{"compound": "MgHf12Al3", "space_group": "#123", "system": "neutral Al on the Hf site (site 2 of 5), 32-atom simulation cell, with respect to the elemental phases", "method": "PET-OMat-S (machine-learned potential)", "formation energy [eV]": -0.3}
{"compound": "In5Al2As4Sb3", "space_group": "#8", "system": "neutral Sb-site vacancy (next to 1 Al and 3 In), 28-atom simulation cell, with respect to the elemental phases", "method": "HSE06", "remark": "doubtful: it includes the strain energy of another functional's geometry", "formation energy [eV]": 2.8}
{"compound": "MgTi5", "space_group": "#187", "system": "(11-20) surface, film thickness 7.3 Å", "method": "LDA", "density of states within about 0.2 eV of the Fermi level [states/eV per atom]": 1.343}
{"compound": "Ti2WCu", "space_group": "#123", "system": "neutral Ti on the Cu site, 32-atom simulation cell, with respect to the elemental phases", "method": "PBEsol", "formation energy [eV]": 0.5}
{"compound": "ZnAs2F12", "space_group": "#2", "system": "Cl dopant on a F site (site 6 of 6), 1 out of 36", "method": "rVV10", "substitution energy [eV]": 2.0}
{"compound": "MgAgP", "space_group": "#216", "system": "(110) surface, film thickness 10.7 Å", "method": "HSE06", "electron affinity [eV]": 3.8}
{"compound": "BaNb4O6", "space_group": "#65", "method": "PBEsol", "density of states within about 0.4 eV of the Fermi level [states/eV per atom]": 0.271}
{"compound": "Sr4Rh2Au2CN", "space_group": "#139", "method": "r²SCAN", "transverse speed of sound in a polycrystal [km/s]": 2.200, "elastic Debye temperature [K]": 259.2}
{"compound": "B19 MoRh", "system": "(001) surface, film thickness 9.6 Å", "method": "HISS", "work function [eV]": 4.8}
{"compound": "La5Co2Sn", "space_group": "Fmmm", "system": "Ru substituting for Co, 1 in 8", "method": "PBEsol", "lattice constant a [Å]": 11.04, "lattice constant b [Å]": 11.09, "lattice constant c [Å]": 13.80, "mean distance from the doped site to its 9 nearest neighbours [Å]": 2.989, "change in volume per atom [%]": 0.569}
{"compound": "ordered Cu2GeSTe1.5Se0.5", "space_group": "#1", "method": "rMS-RPBEl", "remark": "doubtful: it includes the strain energy of another functional's geometry", "formation energy [eV per atom]": -0.1}
{"compound": "HfNbTe4", "space_group": "#164", "system": "neutral Hf on the Nb site, 24-atom simulation cell", "method": "vdW-DF3-opt2", "density of states within about 0.4 eV of the Fermi level [states/eV per atom]": 0.480}
{"compound": "ordered Ga0.5Al0.5Cl2", "space_group": "#14", "system": "(001) surface, film thickness 14.1 Å", "method": "vdW-DF3-opt2", "electron affinity [eV]": 3.0}
{"compound": "Hf3Te2", "space_group": "#139", "system": "Ta dopant on a Hf site (13-fold site), 1 out of 15", "method": "optB88-vdW", "remark": "doubtful: it includes the strain energy of another functional's geometry", "substitution energy [eV]": 0.8}
{"compound": "CoI3", "space_group": "R-3", "system": "sheet, 3 layers", "method": "HSE12s+SOC", "calculated band gap [eV]": 1.5}
{"compound": "Zn2Pt19Ag15", "space_group": "#1", "system": "near configuration", "method": "BEEF-vdW", "remark": "doubtful: it includes the strain energy of another functional's geometry", "interaction energy of the pair (negative for attraction) [eV]": -0.185}